Calculated properties

DFT-LDA predicts that monoclinic TaSbO<sub>5</sub> (Pm, #6) has a formation enthalpy of -2.39 eV per atom.